PBE+U run on europium yttrium sulfide EuY2S4 in I-42d finished: formation energy = -2.4 eV/atom
MACE-MPA-0 (machine-learned potential) run on intermetallic HfAg5Sn2 in Pmm2 finished: formation energy = 0.0 eV/atom
GGA-PBEsol run on intermetallic LaRh2InBi in I4mm finished: formation energy = -0.4 eV/atom
PET-MAD-S 1.6+D3(BJ) (machine-learned potential) run on AlIn2GaN4 in Cm finished: formation energy = -0.6 eV/atom
r²SCAN run on BaMg2 in P63/mmc finished: formation energy = -0.1 eV/atom; vs experimental value: formation enthalpy = -6.4 kJ/mol (MgZn2 type (C14), 298 K)
SevenNet-0+D3(BJ) (machine-learned potential) run on lanthanum scandate in P3m1 finished: formation energy = -3.5 eV/atom
r²SCAN run on Ta5HfN6 in P-62m finished: formation energy = -1.4 eV/atom
GGA-PBEsol run on Pd2GeIn in C222 finished: formation energy = -0.2 eV/atom
r²SCAN run on Ge3Si7 in R3m finished: formation energy = 0.0 eV/atom
MACE-MPA-0 (machine-learned potential) run on tungsten molybdenum nitride WMo3N4 in Fdd2 finished: formation energy = -0.3 eV/atom
GGA-PBEsol run on Ge3Si3N8 in R3 (remark: doubtful) finished: formation energy = -0.6 eV/atom
SevenNet-0 (machine-learned potential) run on In2GaSbAs2 in Imm2 finished: formation energy = -0.2 eV/atom
GGA-PBE run on lithium bismuth selenide LiBiSe2 in P4mm finished: formation energy = -0.7 eV/atom
r²SCAN run on WAl2B2 in Imm2 (remark: doubtful: it includes the strain energy of another functional's geometry) finished: formation energy = 0.1 eV/atom
PET-OMat-S (machine-learned potential) run on calcium cobalt phosphide CaCo2P2 in I4/mmm finished: formation energy = -0.9 eV/atom
r²SCAN run on magnesium scandium gallium oxide Mg2ScGa3O8 in Cm (remark: doubtful: it includes the strain energy of another functional's geometry) finished: formation energy = -2.6 eV/atom
SevenNet-l3i5 (machine-learned potential) run on Mg3CdNi2Te6 in Pm finished: formation energy = -0.5 eV/atom
AM05 run on Fe4As in P-43m (remark: doubtful: it includes the strain energy of another functional's geometry) finished: formation energy = 0.8 eV/atom
r²SCAN run on titanium chromium nitride Ti2CrN3 in P-3m1 (remark: doubtful: it includes the strain energy of another functional's geometry) finished: formation energy = -1.6 eV/atom
SevenNet-0 (machine-learned potential) run on IrNiGeSi in Pm (remark: doubtful: it relaxed to a cell whose proportions differ from the given one's by over 8%) finished: formation energy = -0.5 eV/atom
PBE+D3(BJ) run on layered hexagonal aluminum nitride in P63/mmc, started as P63/mmc (remark: doubtful: it includes the strain energy of another functional's geometry) finished: formation energy = -1.4 eV/atom; vs experimental value: AlN (P63mc): formation enthalpy = -76.1 kcal/mol (298 K, dissociation pressure)
PET-OMat-S (machine-learned potential) run on titanium platinum nickel germanide Ti4Pt3NiGe4 in R3m finished: formation energy = -0.8 eV/atom
r²SCAN run on magnesium orthosilicate in I4/mmm (remark: doubtful: it includes the strain energy of another functional's geometry) finished: formation energy = -2.6 eV/atom; vs experimental value: Mg2SiO4 (Pnma): formation enthalpy = -2174 kJ/mol (298 K)
PET-OMat-S (machine-learned potential) run on gamma-InSe in R3m (remark: doubtful: it includes the strain energy of another functional's geometry) finished: formation energy = -0.5 eV/atom; vs experimental value: formation enthalpy = -118 kJ/mol (rhombohedral, 298 K)
PBE+U run on NiK2C2O6 in Fdd2 finished: formation energy = -1.9 eV/atom
PBEsol+D3(BJ) run on barium lanthanum bismuth hydride BaLaBiH8 in C2 (remark: doubtful: it includes the strain energy of another functional's geometry) finished: formation energy = -0.3 eV/atom
PBE+U run on potassium lanthanum manganese oxide KLaMnO3 in C2/m finished: formation energy = -2.6 eV/atom
rev-vdW-DF2 run on PbSi3C3Sn in P3m1 finished: formation energy = 0.2 eV/atom
GGA-PBE run on Pt2Si in I4/mmm finished: formation energy = -0.7 eV/atom; vs experimental value: formation enthalpy = -0.737 eV/atom (298 K)
GGA-PBEsol run on WSiC2 in P3m1, P3m1 order with 25% unlike pairs finished: formation energy = 0.2 eV/atom
GGA-PBEsol run on Ni2Ba2OS2F2 in I4/mmm finished: formation energy = -1.9 eV/atom
MACE-MPA-0 (machine-learned potential) run on PbCdSSe in P3m1 finished: formation energy = -0.5 eV/atom